Crystal  Space group  Method  Remark  Energy of mixing from Cd2ZnS2Te and Cd2ZnSe2Te in the P3m1 structure [meV/atom]
Cd4S3SeTe2Zn2  Cm  PBEsol+D3(BJ)  doubtful: it includes the strain energy of another functional's geometry  7.394